First-principles data

r2SCAN+rVV10 predicts that magnesium-doped HfO₂ in the polar Pca2_1 phase, Mg on 3.12% of cation sites with compensating V_O on 1.56% of O sites ((001) layer biaxially strained by -3%, one Hf₃₁MgO₆₃ quasirandom cell, no configurational averaging) has a mean Bader charge of Mg of 1.76 e, a mean Bader charge of Hf of 2.72 e and a mean Bader charge of O of -1.36 e.

r2SCAN+rVV10 gives magnesium-doped Hf₀.₅Zr₀.₅O₂ in the polar Pca2_1 phase, Mg on 3.12% of cation sites with compensating V_O on 1.56% of O sites ((001) layer biaxially strained by +1%, one Zr₁₆Hf₁₅MgO₆₃ quasirandom cell, no configurational averaging) a mean Bader charge of Mg of 1.77 e, a mean Bader charge of Hf of 2.73 e, a mean Bader charge of Zr of 2.69 e and a mean Bader charge of O of -1.36 e.

r2SCAN+rVV10 gives magnesium-doped ZrO₂ in the polar Pca2_1 phase, Mg on 3.12% of cation sites with compensating V_O on 1.56% of O sites ((111) layer biaxially strained by +3%, one Zr₃₁MgO₆₃ quasirandom cell, no configurational averaging) (remark: the polar phase is strongly distorted) a mean Bader charge of Mg of 1.77 e, a mean Bader charge of Zr of 2.69 e and a mean Bader charge of O of -1.35 e.